Computed values

MoSi2 (I4/mmm), off-center S on Mo's site by PBEsol (remark: not checked against measurements) => ΔE_f relative to the most stable S site (Mo-rich limit set by E_f = 0 for a native defect) 7.54 eV, ΔE_f relative to the most stable S site (Si-rich limit set by E_f = 0 for a native defect) 0.00 eV, formation energy above that of the most favorable S site, for chemical potentials at the middle of their allowed range 3.23 eV
TiSi2 (Fddd), off-center S on Ti's site, with a the shortest axis and c the longest by PBEsol (remark: not checked against measurements) => ΔE_f relative to the most stable S site (Ti-rich limit set by E_f = 0 for a native defect) 5.65 eV, ΔE_f relative to the most stable S site (Si-rich limit set by E_f = 0 for a native defect) 0.36 eV, formation energy above that of the most favorable S site, for chemical potentials at the middle of their allowed range 3.00 eV
W (Im-3m), S on W's site by r²SCAN (remark: not checked against measurements) => formation energy relative to the most stable S site 0.00 eV
CoSi (P2_13), S in an interstitial position (S_i) by PBEsol (remark: not checked against measurements; a host atom left its site as it relaxed; may not be converged with the cell's size) => ΔE_f relative to the most stable S site (Co-rich limit set by E_f = 0 for a native defect) 6.17 eV, ΔE_f relative to the most stable S site (Si-rich limit set by E_f = 0 for a native defect) 4.13 eV, formation energy above that of the most favorable S site, for chemical potentials at the middle of their allowed range 5.15 eV
Au (Fm-3m), off-center S on Au's site by PBEsol (remark: not checked against measurements) => formation energy relative to the most stable S site 0.00 eV
Ru (P6_3/mmc), S in an interstitial position (S_i) by PBEsol (remark: not checked against measurements) => formation energy relative to the most stable S site 2.14 eV
Cu (Fm-3m), interstitial S by r²SCAN (remark: not checked against measurements; may not be converged with the cell's size) => formation energy relative to the most stable S site 1.97 eV
Rh (Fm-3m), S in an interstitial position (S_i) by RPBE (remark: not checked against measurements) => formation energy relative to the most stable S site 0.65 eV
NiAl (Pm-3m), S substituting for Ni (S_Ni) by RPBE (remark: not checked against measurements) => ΔE_f relative to the most stable S site (Ni-rich limit set by E_f = 0 for a native defect) 0.90 eV, ΔE_f relative to the most stable S site (Al-rich limit set by E_f = 0 for a native defect) 0.00 eV, formation energy above that of the most favorable S site, for chemical potentials at the middle of their allowed range 0.00 eV
NiSi (Pnma), S on Si's site by PBEsol (remark: not checked against measurements) => ΔE_f relative to the most stable S site (Ni-rich limit set by E_f = 0 for a native defect) 0.00 eV, ΔE_f relative to the most stable S site (Si-rich limit set by E_f = 0 for a native defect) 0.50 eV, formation energy above that of the most favorable S site, for chemical potentials at the middle of their allowed range 0.00 eV
CoSi2 (Fm-3m), S substituting for Si (S_Si) by RPBE (remark: not checked against measurements) => ΔE_f relative to the most stable S site (Co-rich limit set by E_f = 0 for a native defect) 0.00 eV, ΔE_f relative to the most stable S site (Si-rich limit set by E_f = 0 for a native defect) 0.69 eV, formation energy above that of the most favorable S site, for chemical potentials at the middle of their allowed range 0.01 eV
Al (Fm-3m), off-center S on Al's site by PBEsol (remark: not checked against measurements) => formation energy relative to the most stable S site 0.00 eV